Simulation summary

Crystal & System & Theory & Lattice parameter a [Å] & Average distance from each atom to its closest neighbor [Å] & Thickness excluding van der Waals radii [Å] \\
\hline
GeSb$_{2}$Se$_{4}$ & ultrathin sheet & rev-vdW-DF2 & 3.991 & 2.785 & 10.53 \\